Computed values

LaYNi$_2$Ge$_4$ (Amm2) by SevenNet-0 (machine-learned potential) -> volume 18.8 Å³ per atom